Simulation summary

(110) AuAgIn surface in I4mm, #107, slab thickness = 10.1 Å / r²SCAN / average nearest-neighbor distance ⟨d_NN⟩ 2.901 Å / z_max − z_min of the slab's atomic positions 7.992 Å / smallest interatomic separation 2.895 Å
Be5Zn5S8Te2 in Cm, #8, neutral point defect Te_i, 40-atom supercell, referenced to the pure elements / PET-OMAD-S (machine-learned potential) / E_form 4.15 eV
Ba2TaRuO6 in P4/mmm, #123 / HSE06 / average DOS within approximately ±0.4 eV of the Fermi level 0.058 states/eV per atom / degree of spin polarisation around E_F -99.94 % / highest spin moment of any atom 0.667 μB
3R-AgGaO2, point defect Au_Ga, substituted fraction x = 1/7 / r2SCAN+rVV10 / total magnetic moment per cell 2 μB / highest spin moment of any atom 0.855 μB